First-principles data

full-Heusler Ni2ZrSn, (210) face, spin-restricted by r2SCAN -> surface energy 1.81 J/m²
orthorhombic Ca2Si [Pnma, #62], (011) face by r2SCAN+rVV10 -> surface energy 0.91 J/m²
Th2SbN2 [I4/mmm, #139], (001) face by r2SCAN+rVV10 -> surface energy 1.17 J/m²
LaRh2Ge2 [I4/mmm], (001) surface by r2SCAN -> surface energy 1.16 J/m²
LiSiBO4 [I-4, #82], (100) face by r2SCAN -> surface energy 1.22 J/m²
Ba2CuNiN2 [Pmmm, #47], (010) face, alternative slab cut, spin polarization off by r2SCAN -> surface energy 1.03 J/m²
Ho5Ir3 [P63/mcm, #193], (0001) face by r2SCAN -> surface energy 1.06 J/m²
BaInSiH [R-3m, #166], (10-14) face by r2SCAN+rVV10 -> surface energy 0.52 J/m²
RaAuSb [P63/mmc], (10-12) surface by r2SCAN+rVV10 -> surface energy 0.68 J/m²
PaON [P4/nmm], (102) surface by r2SCAN -> surface energy 0.92 J/m²
HgTiN2 [P63/mmc, #194], (10-10) face by r2SCAN -> surface energy 0.70 J/m²
B27 YCu, (102) face by r2SCAN -> surface energy 1.20 J/m²
Si-I, (100) face by r2SCAN -> surface energy 1.49 J/m² [experiment: surface energy 1.36 J/m² (diamond, single crystal, (100) face)]
BaIr2 [P6/mmm, #191], (10-11) face by PBE -> surface energy 0.82 J/m²
Hf4CS [P-6m2, #187], (0001) face, same orientation, cut at a different position by r2SCAN -> surface energy 1.86 J/m²
Th3Si2 [P4/mbm, #127], (001) face by PBE -> surface energy 1.46 J/m²
NbRuB [Pmma, #51], (001) face by r2SCAN -> surface energy 3.13 J/m²
ordered Li2Hg0.25Cd0.75Cl4 [Pm, #6], (001) face by r2SCAN+rVV10 -> surface energy 0.10 J/m²
Sc2O2S [P63/mmc], (10-10) surface by r2SCAN -> surface energy 0.93 J/m²
Th3CN2 [Immm, #71], (001) face by r2SCAN -> surface energy 1.08 J/m²
Th2PtSi3 [Imm2], (112) surface by r2SCAN+rVV10 -> surface energy 1.54 J/m²
Al4Hf3S12 [C2/m, #12], (11-1) face by r2SCAN+rVV10 -> surface energy 0.78 J/m²
BaCuAs [P63/mmc, #194], (10-11) face by PBE -> surface energy 0.60 J/m²
La2Ru2Al [Immm, #71], (013) face by r2SCAN -> surface energy 0.99 J/m²
ThIrSi3 [I4mm, #107], (100) face by r2SCAN -> surface energy 1.38 J/m²
LaMgPd2 [Fm-3m], (110) surface by r2SCAN -> surface energy 0.69 J/m²
β-PtO2, (100) face by r2SCAN -> surface energy 1.99 J/m²
V2Au6AlC [P2/m, #10], (001) face by r2SCAN -> surface energy 0.88 J/m²
LaScAg2 [Fm-3m, #225], (110) face by PBE -> surface energy 0.80 J/m²
LiLa2Rh2 [P4/mbm, #127], (201) face by r2SCAN -> surface energy 0.77 J/m²
KSiHS [Pnma, #62], (101) face by r2SCAN+rVV10 -> surface energy 0.35 J/m²
CaY2Cu3Si3 [P3m1, #156], (0001) face by r2SCAN -> surface energy 1.23 J/m²